First-principles data

Within r²SCAN with HSE06 band edges, a F interstitial in BaAgSeF [P4/nmm, no. 129] (in the growth that favours it most) is found to have a formation energy with Fermi level in mid gap of 1.52 eV.